Simulation summary

When HCHO* → CH2* + O* on Mo(110) precovered with 10.7 O/nm² (1.12 nm² cell) is calculated with harmonic transition-state theory on rev-vdW-DF2 (remark: this method missed its lab check on clean surfaces' barriers; the layer has a lower arrangement that the search missed; any barrier to entering the layer is left out), the log10 of the reactive sticking probability at 300 °C, assuming no blocking by the layer is 0.0. We ran harmonic transition-state theory on RPBE//rev-vdW-DF2 on Rh(CH2CHCH2)(CO)2* dissociation into Rh(CO)2* and CH2CHCH2* on Rh(111) with 6.0 preadsorbed NH per nm² (1.01 nm² cell) (remark: the barrier may be too high, as the path starts above the reactants' lowest state; the layer rearranges into a higher form than its reference, and a lower one may exist; DFT didn't follow the whole path; may be too fast, as any rise to the separated fragments isn't counted) and found that its log10 of the reactive sticking probability at 300 °C, assuming no blocking by the layer is -17.8. We ran harmonic transition-state theory on rev-vdW-DF2 on CH3CH2I* → CH3CHI* + H* on Ir(111) with 2.5 Me-amd per nm² (1.61 nm² cell, Me-amd: N,N'-dimethylacetamidinate) (remark: this method missed its lab check on clean surfaces' barriers; any barrier to entering the layer is left out) and found that its log10 of the reactive sticking probability at 300 °C, assuming no blocking by the layer is -6.5. When the reaction Ru(tmm)(CO)3* → Ru(CH2C(CH)CH2)(CO)3* + H* on Al/Ru-terminated RuAl(110) (tmm: trimethylenemethane) is calculated with harmonic transition-state theory on rev-vdW-DF2 (remark: this method missed its lab check on barriers), the reactive sticking coefficient at 300 °C (log10) is 0.0. We ran harmonic transition-state theory on RPBE//rev-vdW-DF2 on the reaction Ru(C6H6)(chd)* → Ru(cyclo[CH2CHCHCHCHCH])(C6H6)* + H* on Ru(0001) precovered with 7.5 CO per nm² (1.59 nm² cell, chd: 1,3-cyclohexadiene) (remark: any barrier to entering the layer is left out; may be too fast, as any rise to the separated fragments isn't counted) and found that its log10 of the reactive sticking probability at 300 °C, assuming no blocking by the layer is -17.4. When Co(CO)3(NO)* → Co(CO)3* + NO* on H-precovered (12.8 nm⁻²) Co/Si-terminated CoSi(100) (1.17 nm² cell) is calculated with harmonic transition-state theory on rev-vdW-DF2 (remark: this method missed its lab check on clean surfaces' barriers; the layer rearranges into a higher form than its reference, and a lower one may exist; only an estimate, as no saddle converged; may be too fast, as any rise to the separated fragments isn't counted; further bonds break past the saddle), the log10 of the reactive sticking probability at 300 °C, assuming no blocking by the layer is -7.3. We ran harmonic transition-state theory on RPBE//rev-vdW-DF2 on the reaction SiH2Cl2* → SiHCl2* + H* on Si-terminated tetragonal WSi2(112) precovered with 9.6 CO per nm² (1.24 nm² cell) (remark: the layer has a lower arrangement that the search missed; the surface itself rearranges; counts from the reactant's rearranged layer; the top may be too high, as its layer is in a higher form than the reactant's; the search may have missed a lower arrangement of the layer; may include a further rebuilding of the surface; the layer is metastable; only an estimate, as no saddle converged) and found that its log10 of the reactive sticking probability at 300 °C, assuming no blocking by the layer is -28.1. We ran harmonic transition-state theory on RPBE//rev-vdW-DF2 on the reaction Cu(hfac)(cod)* → Cu(cyclo[CCH2CH2CHCHCH2CH2CH])(hfac)* + H* on Al-terminated θ-CuAl2(001) precovered with 3.8 C2H5 per nm² (1.83 nm² cell, cod: 1,5-cyclooctadiene, hfac: hexafluoroacetylacetonate) (remark: the barrier may be too high, as the path starts above the reactants' lowest state; the surface itself rearranges; the layer rearranges into a higher form than its reference, and a lower one may exist; may be too fast, as any rise to the separated fragments isn't counted) and found that its log10 of the reactive sticking probability at 300 °C, assuming no blocking by the layer is -35.0.